Computed values

When monoclinic TlKMg2Cs2Te4 in Cm (strained +3% in shear between [100] and [010]) is calculated with r2SCAN, the mean electron effective mass is 0.69 electron masses.
When tetragonal Na2H4InO4Cl in P4/nmm is calculated with HSE06, the mean electron effective mass is 0.47 electron masses.
We ran PBEsol on orthorhombic ZrAg2Rb2Se4 in C222 (pressurized to 1 GPa) and found that its mean electron effective mass is 0.32 electron masses.
We ran HSE06+D3 on C10H6S2 in P-1 and found that its mean electron effective mass is 1.55 electron masses.